Q: What does GGA-PBEsol give for a (001)-oriented Y4GaThS4 surface (#87)?
A: The work function is 2.9 eV.

Task: estimate the HSEsol result for Ba4Lu3HO7I2 (#107).
Answer: volume 20 Å³/atom

Q: What does r²SCAN give for the (001) surface of Mn4GeSi (P4mm)?
A: The surface energy is 1.2 J/m2.

Q: What does r²SCAN give for a (310)-oriented spinel CdSc2Se4 surface?
A: The surface energy is 0.6 J/m2.

Task: estimate the r2SCAN+rVV10 result for Co3Bi2S2 (I213).
Answer: formation energy -0.2 eV/atom

Q: What does r2SCAN+rVV10 give for SrBe2P2 (#139)?
A: The bulk modulus is 76 GPa.

Q: What does r²SCAN give for PrMnNi4 (#65)?
A: The shear modulus is 58 GPa and the Young's modulus is 152 GPa.

Q: What does r²SCAN give for Pd3PtSb4 (#194)?
A: The calculated band gap is 0.0 eV.

Q: What does r²SCAN give for NiInO3 (Pnma)?
A: The largest atomic moment is 0.95 μB, the magnetisation is 0.23 T, the size of the spin polarisation at Fermi level is 100 % and the lead of parallel spins over the best other order is 35 meV per magnetic atom.

Task: estimate the r²SCAN result for CaSn (Cmcm).
Answer: formation energy -0.8 eV/atom
In experiments on it, the formation enthalpy is -38 kcal/mol, or -0.824 eV/atom (298 K).

Q: What does r²SCAN give for BeSiAs2 (P-4m2)?
A: The bulk modulus is 85 GPa.

Q: What does r²SCAN give for Y3Pt8Al19 (#194)?
A: The volume is 17 Å³/atom.